BiCoPaO5 [C2/c]
functional: r²SCAN+U shifted to the HSE06 gap
refractive index at long wavelengths: 2.20
electronic permittivity: 4.83
refractive index at 589 nm: 2.29
birefringence at long wavelengths: 0.160
birefringence at 589 nm: 0.174
onset of direct absorption at 1 per μm: 2.99 eV

SbAsF8 [P21/m]
functional: r²SCAN+rVV10 shifted to the HSE06 gap
refractive index at long wavelengths: 1.52
electronic permittivity: 2.31
refractive index at 589 nm: 1.54
birefringence at long wavelengths: 0.066
birefringence at 589 nm: 0.075
Abbe number: 47

ZnPtIrO6 [P-31c]
functional: r²SCAN shifted to the HSE06 gap
refractive index at long wavelengths: 3.45
electronic permittivity: 11.9
refractive index at 589 nm: 2.33
birefringence at long wavelengths: 0.443
birefringence at 589 nm: 1.224
onset of direct absorption at 1 per μm: 1.19 eV

Cu6GeMoS8 [F-43m]
functional: r²SCAN shifted to the HSE06 gap
refractive index at long wavelengths: 3.88
electronic permittivity: 15.0
refractive index at 589 nm: 3.14
onset of direct absorption at 1 per μm: 0.88 eV
theoretical onset above band gap: 0.25 eV
onset of direct absorption at 10 per μm: 1.19 eV

Cs5KBi2 [P-6m2]
functional: r²SCAN+rVV10 shifted to the HSE06 gap
refractive index at long wavelengths: 2.77
electronic permittivity: 7.66
refractive index at 589 nm: 2.22
birefringence at long wavelengths: 0.096
birefringence at 589 nm: 0.801
onset of direct absorption at 1 per μm: 0.71 eV

divanadium pentoxide (V2O5) [P1]
functional: r²SCAN+rVV10 shifted to the HSE06 gap
refractive index at long wavelengths: 2.21
electronic permittivity: 4.90
refractive index at 589 nm: 2.32
birefringence at long wavelengths: 0.443
birefringence at 589 nm: 0.512
Abbe number: 16
experiment: V2O5 (Pmmn): refractive index 2.42, electronic permittivity 4

CaTi2O5 [Pbam]
functional: r²SCAN shifted to the HSE06 gap
refractive index at long wavelengths: 2.12
electronic permittivity: 4.51
refractive index at 589 nm: 2.19
birefringence at long wavelengths: 0.163
birefringence at 589 nm: 0.188
Abbe number: 25

GaH2Cl3 [Cmcm]
functional: r²SCAN+rVV10 shifted to the HSE06 gap
refractive index at long wavelengths: 1.70
electronic permittivity: 2.89
refractive index at 589 nm: 1.73
birefringence at long wavelengths: 0.057
birefringence at 589 nm: 0.062
Abbe number: 40

Pu2Cl5 [C2/c]
functional: r²SCAN+rVV10 shifted to the HSE06 gap
refractive index at long wavelengths: 3.34
electronic permittivity: 11.2
refractive index at 589 nm: 2.04
birefringence at long wavelengths: 2.536
birefringence at 589 nm: 0.290
onset of direct absorption at 1 per μm: 0.45 eV

zirconium(IV) oxide (ZrO2) [Pbca]
functional: r²SCAN shifted to the HSE06 gap
refractive index at long wavelengths: 2.02
electronic permittivity: 4.09
refractive index at 589 nm: 2.06
birefringence at long wavelengths: 0.021
birefringence at 589 nm: 0.025
Abbe number: 38
experiment: ZrO2 (baddeleyite, P21/c): size of the birefringence 0.07 (single crystal, at 589 nm); ZrO2 (phase not stated): refractive index 2.19, electronic permittivity 4.8 (refractive index squared)

C30H30N8O6 [P-1]
functional: r²SCAN+rVV10 shifted to the HSE06 gap
refractive index at long wavelengths: 1.82
electronic permittivity: 3.30
refractive index at 589 nm: 1.90
birefringence at long wavelengths: 0.556
birefringence at 589 nm: 0.695
Abbe number: 12

C5H4CaN2O5 [P21/c]
functional: r²SCAN+rVV10 shifted to the HSE06 gap
refractive index at long wavelengths: 1.78
electronic permittivity: 3.16
refractive index at 589 nm: 1.82
birefringence at long wavelengths: 0.368
birefringence at 589 nm: 0.424
Abbe number: 23

Mn3PS8 [R-3m]
functional: r²SCAN+rVV10 shifted to the HSE06 gap
refractive index at long wavelengths: 4.51
electronic permittivity: 20.3
refractive index at 589 nm: 3.27
birefringence at long wavelengths: 1.824
birefringence at 589 nm: 0.397
onset of direct absorption at 1 per μm: 0.42 eV

Cs3ICl2 [P-3m1]
functional: r²SCAN shifted to the HSE06 gap + spin-orbit coupling
refractive index at long wavelengths: 1.64
electronic permittivity: 2.68
refractive index at 589 nm: 1.66
birefringence at long wavelengths: 0.008
birefringence at 589 nm: 0.009
Abbe number: 34

Ag5Hg4P8Cl5 [C2/m]
functional: r²SCAN shifted to the HSE06 gap
refractive index at long wavelengths: 2.67
electronic permittivity: 7.14
refractive index at 589 nm: 2.92
birefringence at long wavelengths: 0.220
birefringence at 589 nm: 0.351
onset of direct absorption at 1 per μm: 2.55 eV

Ca3Mg2Cu2As4 [P-3m1]
functional: r²SCAN shifted to the HSE06 gap
refractive index at long wavelengths: 3.09
electronic permittivity: 9.57
refractive index at 589 nm: 3.68
birefringence at long wavelengths: 0.195
birefringence at 589 nm: 0.313
onset of direct absorption at 1 per μm: 1.50 eV

BaBiAuSe3 [P21/m]
functional: r²SCAN+rVV10 shifted to the HSE06 gap
refractive index at long wavelengths: 3.05
electronic permittivity: 9.31
refractive index at 589 nm: 3.53
birefringence at long wavelengths: 0.134
birefringence at 589 nm: 0.164
onset of direct absorption at 1 per μm: 1.38 eV

YHI2 [R3m]
functional: r²SCAN+rVV10 shifted to the HSE06 gap
refractive index at long wavelengths: 2.31
electronic permittivity: 5.35
refractive index at 589 nm: 2.43
birefringence at long wavelengths: 0.022
birefringence at 589 nm: 0.037
Abbe number: 16

Pa2SCl8 [C2/m]
functional: r²SCAN+rVV10 shifted to the HSE06 gap
refractive index at long wavelengths: 1.97
electronic permittivity: 3.90
refractive index at 589 nm: 2.18
birefringence at long wavelengths: 0.252
birefringence at 589 nm: 0.532
onset of direct absorption at 1 per μm: 2.67 eV

Li4Fe3GaO8 [R-3m]
functional: r²SCAN+U shifted to the HSE06 gap
refractive index at long wavelengths: 2.02
electronic permittivity: 4.07
refractive index at 589 nm: 2.08
birefringence at long wavelengths: 0.142
birefringence at 589 nm: 0.169
Abbe number: 20

RbKBr2 [P4/mmm]
functional: r²SCAN+rVV10 shifted to the HSE06 gap
refractive index at long wavelengths: 1.60
electronic permittivity: 2.57
refractive index at 589 nm: 1.63
birefringence at long wavelengths: 0.000
birefringence at 589 nm: 0.000
Abbe number: 38

BaSm2Sc2O7 [P42/mnm]
functional: r²SCAN shifted to the HSE06 gap
refractive index at long wavelengths: 2.00
electronic permittivity: 4.02
refractive index at 589 nm: 2.04
birefringence at long wavelengths: 0.006
birefringence at 589 nm: 0.006
Abbe number: 41

MnCr(PO4)2 [P1]
functional: r²SCAN+U shifted to the HSE06 gap
refractive index at long wavelengths: 1.85
electronic permittivity: 3.44
refractive index at 589 nm: 1.92
birefringence at long wavelengths: 0.071
birefringence at 589 nm: 0.084
Abbe number: 12

Bi4Te3Se3 [Cm]
functional: r²SCAN+rVV10 shifted to the HSE06 gap
refractive index at long wavelengths: 4.45
electronic permittivity: 19.8
refractive index at 589 nm: 6.40
birefringence at long wavelengths: 0.263
birefringence at 589 nm: 1.004
onset of direct absorption at 1 per μm: 1.10 eV